First-principles data

formula & space group & case & experimental value & functional & remark & result \\
\hline
L10 CoFe & - & - & Fe0.5Co0.5 (alloy): ordered moment = 2.9 μB (for Fe, neutron diffraction) & PBEsol & - & density of states N(E) averaged over approximately E$_F$ ± 0.4 eV 1.496 states/eV per atom; maximum phonon frequency at Γ (simulation cell) 265.2 1/cm; maximum atom-resolved spin moment 2.026 μ_B \\
PtAuAl$_4$ & P4/mmm & - & - & LAK & doubtful & density of states N(E) averaged over approximately E$_F$ ± 0.4 eV 0.366 states/eV per atom \\
Mg$_2$PtAuGa & C2/c & - & - & rev-vdW-DF2 & - & density of states N(E) averaged over approximately E$_F$ ± 0.4 eV 0.313 states/eV per atom \\
BaLa$_2$Pt$_3$Sn$_3$ & R32 & - & - & r2SCAN & - & density of states N(E) averaged over approximately E$_F$ ± 0.4 eV 0.593 states/eV per atom; maximum phonon frequency at Γ (simulation cell) 184.1 1/cm \\
La$_6$Te$_4$SO & C2/m & - & - & PBEsol & - & density of states N(E) averaged over approximately E$_F$ ± 0.4 eV 0.589 states/eV per atom \\
AuAgIn4 & P4/mmm & - & - & HSE06 & - & density of states N(E) averaged over approximately E$_F$ ± 0.4 eV 0.299 states/eV per atom \\
Hf$_2$ZrTe$_3$S$_2$Se & Cm & - & - & rVV10 & - & density of states N(E) averaged over approximately E$_F$ ± 0.4 eV 0.230 states/eV per atom; energy of mixing ΔE$_{mix}$ (reference states: Hf$_2$ZrS$_5$Se and Hf$_2$ZrTe$_5$Se, both in space group Cm) 12.29 meV atom⁻¹ \\
HfZr3W4N4 & I4mm & - & - & r2SCAN+SOC & - & density of states N(E) averaged over approximately E$_F$ ± 0.4 eV 0.390 states/eV per atom \\
In$_6$Bi$_2$SbTe$_2$Se & Cm & - & - & LDA & - & density of states N(E) averaged over approximately E$_F$ ± 0.4 eV 0.418 states/eV per atom \\
Ta$_2$Nb$_4$Mo$_3$W$_3$ & I4/mmm & - & - & vdW-DF3-opt2 & - & density of states N(E) averaged over approximately E$_F$ ± 0.4 eV 0.728 states/eV per atom; energy of mixing ΔE$_{mix}$ (reference states: TaNb$_2$Mo$_3$ and TaNb$_2$W$_3$, both in space group P4/mmm) 0.201 meV atom⁻¹ \\
HfV2Rh9 & P-3m1 & - & - & r2SCAN+SOC & - & density of states N(E) averaged over approximately E$_F$ ± 0.4 eV 0.676 states/eV per atom \\
NbVNi4 & Cmmm & - & - & rVV10 & - & density of states N(E) averaged over approximately E$_F$ ± 0.4 eV 0.762 states/eV per atom \\
Au$_3$Cu & Pm$\bar{3}$m & - & - & r2SCAN+SOC & - & density of states N(E) averaged over approximately E$_F$ ± 0.4 eV 0.272 states/eV per atom \\
CuAgIn$_4$Sn$_4$ & Amm2 & - & - & HISS & - & density of states N(E) averaged over approximately E$_F$ ± 0.4 eV 0.385 states/eV per atom \\
Y$_3$GaN & Pm$\bar{3}$m & - & - & PBEsol & - & density of states N(E) averaged over approximately E$_F$ ± 0.4 eV 0.368 states/eV per atom \\
CeFe2P2 & I4/mmm & - & - & optB86b-vdW & - & density of states N(E) averaged over approximately E$_F$ ± 0.4 eV 1.374 states/eV per atom \\
CaMn2NP & Cmcm & - & - & r2SCAN & - & density of states N(E) averaged over approximately E$_F$ ± 0.4 eV 0.578 states/eV per atom; spin polarization near the Fermi level 22.43 %; maximum atom-resolved spin moment 2.476 μ_B \\
SrCu$_3$S$_2$O$_2$ & Amm2 & - & - & TM & - & density of states N(E) averaged over approximately E$_F$ ± 0.4 eV 0.334 states/eV per atom \\
GaAl6N4As3 & R3m & - & - & PBEsol & - & density of states N(E) averaged over approximately E$_F$ ± 0.4 eV 0.186 states/eV per atom \\
Hf$_2$TaVS$_4$Se$_4$ & C2/m & - & - & LDA & - & density of states N(E) averaged over approximately E$_F$ ± 0.4 eV 0.418 states/eV per atom; spin polarization near the Fermi level 52.71 %; maximum atom-resolved spin moment 1.647 μ_B \\
Sn6SSeTe4 & P3m1 & on the lattice of Ge6SSeTe4 & - & HLE17 & doubtful & density of states N(E) averaged over approximately E$_F$ ± 0.4 eV 0.081 states/eV per atom \\
Ti$_4$MoS$_5$Se$_5$ & P3m1 & - & - & r2SCAN & - & density of states N(E) averaged over approximately E$_F$ ± 0.4 eV 0.343 states/eV per atom \\
W$_3$Fe & R$\bar{3}$m & - & - & HISS & - & density of states N(E) averaged over approximately E$_F$ ± 0.4 eV 0.382 states/eV per atom; maximum atom-resolved spin moment 3.150 μ_B \\
Zr3Ru2NbN6 & P3m1 & - & - & HSEsol & - & density of states N(E) averaged over approximately E$_F$ ± 0.4 eV 0.172 states/eV per atom \\